When Ga19P7Se13 (Cm) is calculated with DD-RSH-CAM with spin-orbit coupling, the calculated band gap is 1.82 eV.
We ran r2SCAN on YZn5 (P6/mmm) and found that its calculated band gap is 0.00 eV.
When TiSi39C40 (Cm) is calculated with HSE06, the calculated band gap is 2.91 eV.
When LuYO2(O2) (Cm) is calculated with an optimally tuned hybrid with spin-orbit coupling, the calculated band gap is 7.11 eV.